When Zr$_{3}$BeO [Cmcm, orthorhombic] is calculated with r2SCAN meta-GGA, the enthalpy of formation is -1.3 eV/atom.
When LaGeSe3 [P21/c] is calculated with HSE06 hybrid DFT, the calculated minimum direct band gap is 2.54 eV.
We ran r²SCAN+rVV10 on ZrFeSi [Pnma, orthorhombic] (no spin) and found that its enthalpy of formation is -0.6 eV/atom.
When the (001) surface of CsSnTeSe2 [P-1] is calculated with r²SCAN+rVV10, the surface formation energy is 0.2 J m-2.
When CrIr$_{3}$ [P6$_{3}$/mmc, hexagonal] is calculated with r2SCAN meta-GGA, the enthalpy of formation is -0.2 eV/atom.
We ran r2SCAN meta-GGA on ZrMnSi [Pnma] and found that its minimum anti-site pair energy is 2.86 eV.
When In15MoSe16S8 [Cm] is calculated with r²SCAN+rVV10 (remark: the magnetic order is undecided), the largest atomic magnetic moment is 1.70 μ_B, the magnetization is 0.03 T and the energy of the lowest non-ferromagnetic order relative to the ferromagnetic state is 0.0 meV per magnetic atom.
We ran r²SCAN+rVV10 on NaZnAs [P4/nmm, tetragonal] and found that its mass density is 4.57 g/cm³, its formation energy with respect to competing phases is -107 meV atom⁻¹ and its crystal binding energy relative to isolated atoms is 2.50 eV/atom.
When TaIr3Al2 [P4/mmm] is calculated with r2SCAN meta-GGA, the magnetic moment per atom is 0.0 μB per atom.
We ran r²SCAN+rVV10 on Ca3CuAg [Pmc21] and found that its volume is 27 Å^3/atom.
When interstitial nitrogen in Ti$_{6}$GaC [R$\bar{3}$, rhombohedral] is calculated with r2SCAN meta-GGA, the E$_{bind}$ (single N interstitial) is 3.10 eV, the effective volume of one added nitrogen atom is 4.4 Å³ and the Δμ$_{tot}$ of the cell upon incorporation of a single N atom is -6.88 μ_B.
When the (111) Hf$_{3}$P surface [P4$_{2}$/n, tetragonal] is calculated with r2SCAN meta-GGA, the surface formation energy is 2.0 J m-2.